{"compound": "TaPt", "space_group": "P4/mmm, #123", "method": "EAM (force field)", "remark": "doubtful: it relaxed to a cell whose proportions differ from the given one's by over 8%", "V/N [Å³/atom]": 17}